Calculated properties

Crystal; Case; Theory; Remark; Result
MgZnO2:Ce (Pmc2₁, No. 26) with Ce substituting for 3.12% of the Zn (6.6×10²⁰ cm⁻³); ordered alloy, neutral dopants in a periodic supercell, undoped r2SCAN lattice parameters, without SOC; LAK on r²SCAN geometries; not checked against measurements; "penetration of the Fermi level into the rigid conduction band of the undoped host filled with as many electrons 0.740 eV; rigid-band density of states at the Fermi level of the undoped host at the same electron concentration 1.6e+21 per eV per cm³"
α-cristobalite SiO2(101) slab bearing 4.9 single silanols (≡Si-OH) per square nanometer of surface; "band of the Si-O stretch of OH bonded to Si (mixed with the bend of OH bonded to Si; motion of the slab's own bonds; the higher in wavenumber of 2 such; one mode per cell) at the reacting site after the step O-Hf(C5H5)(NMe2)2* → O-HfH(C5H5)(NMe2)* + MeN=CH2 (earlier: HfCp(NMe2)3 binds at O-H and loses NMe2 as HNMe2), 1.6 nm² supercell"; DFT (PBEsol); "not checked against measurements; the product may have lower forms; rough, from few k-points"; in-plane infrared intensity Ix + Iy per cell 25 km/mol
amorphous mixed oxide of indium, gallium and zinc in the atomic proportions 1:1:4; "12 non-hydroxyl O atoms (those within 4 Å of the defect) at interstitial H (charge -1; as a hydroxyl; nearest metals Zn at 2.3 Å, Zn at 2.5 Å, Zn at 2.5 Å, Zn at 2.6 Å and Ga at 2.9 Å)"; r2SCAN meta-GGA; "not checked against measurements; a learned potential made the glass; it may ionize in a larger cell; metals trap two of the electrons, and in HSE06 such forms are almost never as stable as charge +1; includes a lasting rearrangement of the glass; without the cell's charged background, about 0.2 eV higher per unit of positive charge"; mean O 1s ΔBE (initial state, same atoms, defective minus defect-free) -0.11 eV
initially bare Pd(111), after adsorbing 22.9 O per nm²; 0.79 nm² cell; r²SCAN+rVV10; "a rebuilt layer, which a real surface needn't reach; its electronic state is in doubt; r2SCAN+rVV10's magnetism here may be an artefact"; "mean Bader charge on the unmodified surface, lifted Pd bonded to 3 added O 0.01 e; post-modification mean Bader charge, lifted surface Pd bonded to 3 added O 0.73 e; avg. d(Pd–Pd) of intact backbonds before modification (lifted surface Pd bound to 3 added O) 2.754 Å; average length of the intact Pd–Pd back bonds after surface modification, for a lifted surface Pd bonded to 3 added O 2.934 Å"
Ti(0001) with one top-layer Ti atom replaced by Ni; -; RPBE on rescaled rev-vdW-DF2 geometries; "the same calculation in rev-vdW-DF2 missed its lab check on pure metals; magnetic, but relaxed without spin"; "substitutional formation energy referenced to ferromagnetic solid Ni and to solid Ti -0.65 eV; segregation energy relative to the equivalent site 4.5 Å below the surface (negative if this site is favored) -0.50 eV"
cobalt on Ru sites in the RuAl(110) / Si-terminated 3C-SiC(111) coincidence interface; solute occupying the most open Ru site, one per 1.64 nm², surface cells matched 13:20, rotated by 16.1°, SiC strained 0.8% and -1.3%; r2SCAN meta-GGA; "not checked against measurements; an idealized interface, with no sites tried inside the SiC"; E_seg relative to a substitutional site in bulk RuAl (negative if bound) 0.33 eV
gaseous SH(OiPr); name: hydrido(isopropoxo)sulfur; G0W0@ωB97X-D3(BJ)//ωB97X-D3(BJ); not checked against measurements; "EB of occupied level 13 (numbered from the HOMO, degenerate levels grouped) 22.3 eV; EB of occupied level 14 (numbered from the HOMO, degenerate levels grouped) 22.8 eV; EB of occupied level 15 (numbered from the HOMO, degenerate levels grouped) 25.3 eV; EB of occupied level 16 (numbered from the HOMO, degenerate levels grouped) 32.0 eV"
antiparallel bilayer of CdI2-type ZnI2 with its upper layer shifted 1/6 of the cell's long diagonal from AbC CbA stacking; sites lettered from the bottom, anions in capitals, AbC AcB is at 1/3; r²SCAN+rVV10; not checked against measurements; "total energy relative to the AbC AcB stacking 40.82 meV per unit cell; d_int (distance between the layers' facing atomic planes) 3.925 Å; change in electrostatic potential from the bottom vacuum to the top vacuum 1.7 mV"